crystal  space group  case  theory  remark  result
ligand substitution in water ([VO₂(H₂O)₄]⁺ + HF ⇄ [VOF(OH)(H₂O)₃]⁺ + H₂O)  -  -  ωB97M-V/SMD//B3LYP-D4 with 12 explicit outer waters  not checked against measurements, and ωB97M-V/SMD's mean absolute error on binding constants is 1.8 log units  log10 of the equilibrium constant at 25 °C 0.8; standard Gibbs energy of reaction at 25 °C -4.7 kJ/mol
bare (100)-oriented TiC relative to amorphous Si₃N₄ with surface group densities of 4.3 nm⁻² for NH₂ and 4.3 nm⁻² for NH  -  initial uptake of MoF6 with no inhibitor, precursor at 10 Pa  transition-state theory on optB88-vdW//r²SCAN+rVV10 (no better than guessing on published processes)  r2SCAN+rVV10 missed its lab check on sticking probabilities; first steps on ideal surfaces, not a film's selectivity; one patch of a glass that a learned potential made; the slab has a lower form; this approach missed its lab check on selectivity; uptake on TiC(100) may be too high  log10 of the uptake rate on TiC(100) over that on Si3N4 (250 °C) 0.5; log10 of the uptake rate on TiC(100) over that on Si3N4 (400 °C) 1.8
LuB₄  P4/mbm, #127  r2SCAN structure  HSE06 + Boltzmann transport with a constant mean free path  not checked against measurements  transverse orbital magnetoresistance Δρ/ρ (averaged over three axes, with field times mean free path at 100 T nm) 3.4 %; transverse orbital magnetoresistance Δρ/ρ (averaged over three axes, with field times mean free path at 1000 T nm) 99 %; longitudinal orbital magnetoresistance Δρ/ρ (averaged over three axes, with field times mean free path at 100 T nm) 1.5 %; longitudinal orbital magnetoresistance Δρ/ρ (averaged over three axes, with field times mean free path at 1000 T nm) 25 %
an isolated pair of neutral Ga and Ba atoms  -  lowest electronic state found, head-on collision, by centre-of-mass energy  scalar-relativistic CCSD(T)  not checked against measurements  distance of closest approach (at 1 eV) 2.384 Å; distance of closest approach (at 3 eV) 2.143 Å; distance of closest approach (at 10 eV) 1.802 Å; distance of closest approach (at 30 eV) 1.490 Å; distance of closest approach (at 100 eV) 1.162 Å; distance of closest approach (at 300 eV) 0.902 Å
dried amorphous SiO2, with strained, exposed Si and 1.4 free OH per nm²  -  N atom (bonded to H and 2 Si, and to Si of the surface) of intact adsorbed SiMe3(NHSiMe3), coverage 0.69 per nm²  HSE06 ΔSCF on r²SCAN+rVV10 geometries  its lab check passed, but had no case like this; one small patch, and a learned potential made the glass; the surface is metastable, as it has a lower form  core-level N 1s binding energy (from the vacuum level of the adsorbate-free surface, calibrated to one measured line) 405.41 eV
OSG (SiCOH) with two methyl groups per three Si atoms (modeled as Si₂₇C₁₈O₄₅H₅₄)  -  reaction Si-O + H2 → Si-H + H-O of one molecule with one Si-O bond, at one 1.64 Å bond picked as typical, with the attacked Si bonded to 3 O and 1 C, and the leaving O to 2 Si at an angle of 138° to the bond  PBE0-D3(BJ) on r²SCAN+rVV10 geometries  barely checked against measurements; the glass is a bond-switching model; probably about 0.2 eV too low, to judge by coupled cluster on molecules  transition-state energy (relative to the free gas and the empty glass) 2.67 eV; activation barrier (from the molecule's lowest state beside the bond) 2.75 eV
amorphous InZnO_x (In/Zn = 1/3)  -  Zn atom (bonded to 4 O; 2.38 Å from the defect) at interstitial H (charge -1; as a hydroxyl; nearest metals Zn at 2.4 Å, Zn at 2.5 Å, Zn at 2.6 Å, Zn at 2.6 Å and Zn at 2.7 Å)  HSE06 on r²SCAN geometries  such values missed their lab check; a learned potential made the glass; it may ionize in a larger cell; metals trap two of the electrons, and in HSE06 such forms are almost never as stable as charge +1  quadrupole coupling C_Q of ⁶⁷Zn -21.9 MHz
amorphous HfO₂/amorphous InGaZnO₄ heterostructure  -  mean line of the regular O atoms inside the amorphous HfO2 in a stack  r²SCAN ΔSCF on HSE06 geometries  one small model of the interface; the band offset between the layers probably has the wrong sign  core-level O 1s binding-energy shift (relative to the mean line inside the amorphous InGaZnO4) -0.70 eV
CH₃OH* → CH₂OH* + H* on the Si-terminated NbSi₂(10-12) surface  -  -  r²SCAN+rVV10//rev-vdW-DF2  the same calculation in rev-vdW-DF2 missed its lab check  activation barrier from the adsorbed reactant 1.33 eV; energy of the transition state relative to the gas-phase reactant 0.64 eV
protonolysis reaction MoCl₄(g) + HCOOH(g) → Mo(HCOO)Cl₃(g) + HCl(g)  -  -  ωB97X-D3(BJ)  -  activation entropy at 298 K and 1 bar (from separated reactants, triplet path) -154.7 J/(mol K); zero-point contribution to the activation enthalpy (from separated reactants, triplet path) -5.9 kJ/mol
gaseous IrCp(CNMe)  -  name: (cyclopentadienyl)(methyl isocyanide)iridium  PBE0-D3(BJ)//ωB97X-D3(BJ)  a ground state's spin is unsure  electronic energy of the singlet relative to the triplet 0.07 eV
uncovered Ru(0001) compared with hydroxyl-covered monoclinic ZrO₂(-111), bridging OH density 4.5 nm⁻²  -  initial uptake of tricarbonyl(trimethylenemethane)ruthenium after the inhibitor butanal (100 Pa; a full layer wherever it stays), precursor at 10 Pa  transition-state theory on optB88-vdW//r²SCAN+rVV10 (no better than guessing on published processes)  r2SCAN+rVV10 missed its lab check on sticking probabilities; first steps on ideal surfaces, not a film's selectivity; the limits are for a further step that takes 1 s or no time; this approach missed its lab check on selectivity; uptake on Ru(0001) may be too high; uptake on ZrO2 is rough  lower limit of log10 of the uptake rate on Ru(0001) over that on ZrO2 (150 °C) -3.5; lower limit of log10 of the uptake rate on Ru(0001) over that on ZrO2 (250 °C) -2.9; lower limit of log10 of the uptake rate on Ru(0001) over that on ZrO2 (350 °C) -2.4; upper limit of log10 of the uptake rate on Ru(0001) over that on ZrO2 (150 °C) 0.6; upper limit of log10 of the uptake rate on Ru(0001) over that on ZrO2 (250 °C) 2.8; upper limit of log10 of the uptake rate on Ru(0001) over that on ZrO2 (350 °C) 2.6